We ran HSE06 on NaCl-type magnesium telluride and found that its calculated VBM–CBM gap is 1.0 eV. In the lab, MgTe (phase not stated) shows a band gap of 3.5 eV (approximate value).

When TaRhCoZn(100) (space group #119) (4.0 Å thick layer) is calculated with HSE06, the calculated VBM–CBM gap is 0.0 eV.